First-principles data

monoclinic Ti₂Mo₄In₃C₃ [C2/c] was studied in r2SCAN meta-GGA, where its principal EFG component Vzz at the Ti site equals 1.11 ×10²¹ V/m², its EFG asymmetry parameter η at the Ti site equals 0.76, its absolute value of the nuclear quadrupole coupling constant of titanium equals 6.66 MHz and its highest NQR transition frequency for Ti equals 1.34 MHz. trigonal Zr₂Pd₄In₃ [P3̄m1] was studied in r2SCAN meta-GGA, where its CIELAB lightness equals 73, its CIELAB a* equals 0.00, its b* (CIELAB color) equals 0.00 and its C*ab equals 0.00.